Computed values

Crystal  Symmetry  System  Functional  Formation energy [eV]
CuLiO  Cmme  neutral lithium-on-copper antisite (Li_Cu), 24-atom cell, from the pure elements  GGA-PBE  -1.67